DFT results

FeZrF7 [No. 127] by r2SCAN+U+rVV10 -> formation energy from the elements -3.33 eV per atom
K4CaAl2H12 [No. 166] by r2SCAN -> formation energy from the elements -0.34 eV per atom
WMo2O7 [No. 4] by r2SCAN+rVV10 -> formation energy from the elements -2.21 eV per atom
MnNS [C2/m] by r2SCAN+rVV10 -> formation energy from the elements -0.68 eV per atom
Fe3PtB2 [No. 38] by r2SCAN+rVV10 -> formation energy from the elements -0.22 eV per atom
Au2SbI [No. 143] by r2SCAN+rVV10 -> formation energy from the elements -0.06 eV per atom
CaSO4 [No. 160] by r2SCAN -> formation energy from the elements -2.18 eV per atom [lab value: CaSO4 (Cmcm): formation enthalpy = -1434.5 kJ/mol (298 K, anhydrous)]
CaMnAl2O6 [No. 63] by r2SCAN+U -> formation energy from the elements -2.97 eV per atom